First-principles data

## In3AsSe6 [P-1, triclinic]
r²SCAN+rVV10 results
bulk modulus: 26 GPa

## In7Pd3 [Im-3m, cubic]
r2SCAN results
bulk modulus: 86 GPa

## Ti4AlC2Se [P-6m2]
r2SCAN results
bulk modulus: 155 GPa

## Ga4Ir3Ru [Pmmm, orthorhombic]
r2SCAN results
bulk modulus: 243 GPa

## Cu2ZrGa [Fm-3m]
r2SCAN results
bulk modulus: 142 GPa

## CuBaF5 [Immm, orthorhombic]
r2SCAN results
bulk modulus: 54 GPa

## GaZn [Cmcm, orthorhombic]
r2SCAN results
bulk modulus: 74 GPa

## MnTiTe4 [P-3m1]
r²SCAN+rVV10 results
bulk modulus: 31 GPa

## BaNb2O11As2 [R-3m, rhombohedral]
r2SCAN results
bulk modulus: 81 GPa

## PdGdP [P63/mmc, hexagonal]
r2SCAN results
bulk modulus: 120 GPa

## ordered YGe0.5Si0.5 [P21/m, monoclinic]
r2SCAN results
bulk modulus: 89 GPa

## MnAlO5P [P21/c, monoclinic]
r²SCAN+U results
bulk modulus: 81 GPa

## ordered W0.25Mo0.75Se2 [P-6m2, hexagonal]
r²SCAN+rVV10 results
bulk modulus: 50 GPa

## Mg3Ir4Al7 [C2/m]
r2SCAN results
bulk modulus: 129 GPa

## AuTeCl7 [P-1, triclinic]
r²SCAN+rVV10 results
bulk modulus: 11 GPa

## Ir2Zn [Cm]
r2SCAN results
bulk modulus: 274 GPa